DFT results

compound, symmetry, case, method, result
BaCoSi, P4/nmm, "neutral Si vacancy, 24-atom cell", PBEsol, density of states within about 0.4 eV of the Fermi level 0.865 states/eV per atom; largest spin moment on one atom 0.000 μB; spin polarisation near the Fermi level -0.33 %
intermetallic Ba2Au, "I4/mcm, no. 140", -, PET-MAD-S 1.6 (machine-learned potential), elastic constant C44 8.90 GPa; Poisson's ratio (Hill average) 0.295; longitudinal speed of sound in a polycrystal 2.499 km/s; transverse speed of sound in a polycrystal 1.348 km/s; elastic Debye temperature 130.2 K